Crystal	Symmetry	Method	Result
NaCdF4	#14	r2SCAN	nearest neighbours (Cd–F) 2.05 Å; nearest neighbours (Na–F) 2.27 Å
BiRuO4	#14	r2SCAN	energy above hull 0.0 meV/atom; cohesive energy 4.52 eV/atom; density 8.21 g/cm³; formation energy with spin-orbit coupling -1.110 eV/atom
GaZr2(PO4)3	#167	r2SCAN	electrons per atom (filled shells, Ga 4s) 2.0; band centre from the valence band top (filled shells, Ga 4s) -1.45 eV; electrons per atom (filled shells, Ga 4p) 0.4; band centre from the valence band top (filled shells, Ga 4p) -3.11 eV; electrons per atom (filled shells, Zr 4d) 1.7; band centre from the valence band top (filled shells, Zr 4d) -4.20 eV
A15 Ti3Pt	-	r2SCAN	formation energy -0.69 eV per atom
KLiNpSe3	#11	HSE06	calculated least direct gap 2.27 eV
Sc2Ta3C4	#12	r2SCAN	permittivity at 633 nm (ε1) 0.79; permittivity at 633 nm (ε2) 15
LaY(PO4)2	#164	r2SCAN	r2SCAN gap without the coupling 4.66 eV
KBa2PaO5	#71	HSE06	calculated least direct gap 4.65 eV; calculated band gap with spin-orbit coupling 4.03 eV; calculated least direct gap with spin-orbit coupling 4.33 eV
Ag2InGaSe4	I-4	r2SCAN+rVV10	quadrupole coupling size (Ga) 1.14 MHz; highest NQR line (Ga) 0.572 MHz; field gradient Vzz (Se) -17.1 ×10²¹ V/m²; field gradient's asymmetry (Se) 0.78
Na5US5	#12	r2SCAN	volume 24.4 Å³ per atom
C12H14N4NiO6	#2	r2SCAN+rVV10	electron effective mass 1.80 electron masses
CaRuRhGe2	#119	r2SCAN	electrons per atom (filled shells, Ru 4d) 7.6; band centre from the Fermi level (filled shells, Ru 4d) -2.24 eV; electrons per atom (filled shells, Rh 4d) 8.5; band centre from the Fermi level (filled shells, Rh 4d) -2.78 eV; electrons per atom (filled shells, Ge 4s) 1.4; band centre from the Fermi level (filled shells, Ge 4s) -9.18 eV